Simulation summary

[HSE] LiCdInSe₃ (Cm), Cl-on-Se substitution (Cl_Se) (next to 1 Cd, 2 In and 1 Li), on 1 of 18 sublattice sites (remark: doubtful: it includes the strain energy of another functional's geometry): substitution energy = 0.8 eV
[SevenNet-0 (machine-learned potential)] Nb₅Si₃ (Fmmm), Mg-on-Si substitution (Mg_Si) (9-fold site), on 1 of 12 sublattice sites: substitution energy = 3.2 eV
[HSE] K₂CaSnO₄ (P2/m), F-on-O substitution (F_O) (next to 1 Ca and 2 Sn), on 1 of 16 sublattice sites (remark: doubtful: it includes the strain energy of another functional's geometry): substitution energy = 0.0 eV
[PET-OMat-S (machine-learned potential)] Y4CuSeS2 (P2/m), Ta substituting for Y (next to 2 Cu, 3 S and 1 Se), 1 in 16: substitution energy = 2.9 eV
[MACE-MPA-0 (machine-learned potential)] L21 TiCu₂Al, Ta-on-Ti substitution (Ta_Ti), on 1 of 8 sublattice sites: substitution energy = 1.0 eV
[GAM] ordered Ga₀.₂₅Al₀.₇₅Sb (Amm2), Te-on-Sb substitution (Te_Sb) (next to 4 Al), on 1 of 16 sublattice sites (remark: doubtful: it includes the strain energy of another functional's geometry): substitution energy = 0.6 eV
[optB88-vdW] Ta₂Mo₂SSe₇ (Pm), I-on-Se substitution (I_Se) (site 4 of 7), on 1 of 14 sublattice sites (remark: doubtful: it includes the strain energy of another functional's geometry): substitution energy = 0.1 eV
[PET-OMat-S (machine-learned potential)] NaCl-type SnSe, N-on-Se substitution (N_Se), on 1 of 16 sublattice sites: substitution energy = 2.2 eV
[r2SCAN+SOC] Y₄CuZn₂Ga (R3̄m), Hg-on-Zn substitution (Hg_Zn), on 1 of 8 sublattice sites: substitution energy = -0.5 eV
[r²SCAN] Ni2AuIn (P4/mmm), Cu substituting for Au, 1 in 8: substitution energy = 0.3 eV
[HSE] GeCr₂VSe₆ (R3), Al-on-Ge substitution (Al_Ge), on 1 of 4 sublattice sites (remark: doubtful: it includes the strain energy of another functional's geometry): substitution energy = -2.3 eV
[r2SCAN+rVV10] PtPdSi (Pnma), Ni-on-Pd substitution (Ni_Pd), on 1 of 8 sublattice sites (remark: doubtful: it includes the strain energy of another functional's geometry): substitution energy = 0.8 eV
[PET-MAD-S 1.6 (machine-learned potential)] monoclinic Cu₂SiS₃ (Cc), Bi-on-Si substitution (Bi_Si), on 1 of 6 sublattice sites: substitution energy = 1.7 eV
[r2SCAN+D3(BJ)] LaAl3O6 (C2/c), Y substituting for La, 1 in 4: substitution energy = 0.0 eV
[GGA-PBEsol] LaYGaAl (F-43m), Zn substituting for Al, 1 in 16: substitution energy = 0.1 eV
[r²SCAN] Cu2HgSiSeTe3 (Cm), Cd substituting for Hg, 1 in 4: substitution energy = -0.7 eV
[GGA-PBEsol] CaNiGa₆ (P4/mmm), In-on-Ga substitution (In_Ga) (9-fold site), on 1 of 24 sublattice sites: substitution energy = 0.4 eV
[r2SCAN+D3(BJ)-ATM] ilmenite-type ZnTiO₃, Ir-on-Ti substitution (Ir_Ti), on 1 of 8 sublattice sites: substitution energy = 8.4 eV
[r²SCAN] Sr₃TaAl₂O₉ (P3̄m1), Hf-on-Sr substitution (Hf_Sr) (site 2 of 2), on 1 of 9 sublattice sites (remark: doubtful: two programs disagree under PBEsol): substitution energy = -3.2 eV
[GGA-PBEsol] CdZn7S6Se2 (P1), As substituting for Se (next to 4 Zn), 1 in 4: substitution energy = 2.0 eV
[MS-B86bl] scrutinyite (PbO₂), Pt-on-Pb substitution (Pt_Pb), on 1 of 8 sublattice sites (remark: doubtful: it includes the strain energy of another functional's geometry): substitution energy = 1.0 eV
[r²SCAN] HCuOF (P2₁/c), Ag-on-Cu substitution (Ag_Cu), on 1 of 8 sublattice sites: substitution energy = 1.6 eV
[optB86b-vdW] HgSbAs (P3m1), Si-on-Sb substitution (Si_Sb), on 1 of 9 sublattice sites (remark: doubtful: it includes the strain energy of another functional's geometry): substitution energy = 0.4 eV
[r²SCAN] La₄Ir₃Ga (Pmm2), Co-on-Ir substitution (Co_Ir) (site 2 of 3), on 1 of 12 sublattice sites: substitution energy = 2.0 eV
[SevenNet-l3i5 (machine-learned potential)] Y₂CrAgC (P4/mmm), Lu-on-Y substitution (Lu_Y), on 1 of 12 sublattice sites: substitution energy = -0.1 eV
[BEEF-vdW] Pt₃GaO₈ (R3̄m), Si-on-Ga substitution (Si_Ga), on 1 of 4 sublattice sites (remark: doubtful: it includes the strain energy of another functional's geometry): substitution energy = -3.0 eV
[HSE] V₅S₄ (I4/m), Sb-on-vanadium substitution (Sb_V) (12-fold site), on 1 of 15 sublattice sites: substitution energy = 5.1 eV
[HSE] Mg₂YCu₂Ge₂ (R3̄m), Sn-on-Ge substitution (Sn_Ge), on 1 of 8 sublattice sites (remark: doubtful: it includes the strain energy of another functional's geometry): substitution energy = 0.4 eV
[HSE] Zr3Fe (Cmcm), Mn substituting for Fe, 1 in 6: substitution energy = 0.8 eV
[r²SCAN] YHfB₄ (P3̄m1), Zr-on-Hf substitution (Zr_Hf), on 1 of 9 sublattice sites: substitution energy = 0.1 eV
[GGA-PBEsol] Cu2InAlTe4 (I-4), Hg substituting for In, 1 in 5 (remark: doubtful): substitution energy = 0.5 eV
[HSE] In2Ga3PAs4 (Cm), Cd substituting for In (next to 3 As and 1 P), 1 in 6 (remark: doubtful: it includes the strain energy of another functional's geometry): substitution energy = 1.1 eV